Calculated properties

HISS run on β-Si3N4 (space group P63/m), interstitial Ir, net spin 0 μB at charge -1 and 1 μB at charge -2 (remark: one charge is never the lowest (negative U); such barriers missed their lab check, and real ones can be far lower) finished: classical electron capture barrier at charge -1 from the configuration coordinate diagram = 0.15 eV
HISS run on monoclinic HfO2 (space group P21/c), Cu on Hf's site, net spin 1 μB at charge 0 and 2 μB at charge -1, in a metastable form at charge 0 (remark: the same atoms are lower as another defect; may be a broken-symmetry spin state; the spin is unsure; the host also self-traps holes; such barriers missed their lab check, and real ones can be far lower) finished: classical barrier for hole capture at charge state -1 (configuration-coordinate diagram) = 0.00 eV, Marcus barrier for valence-band hole capture by the -1 charge state = 0.00 eV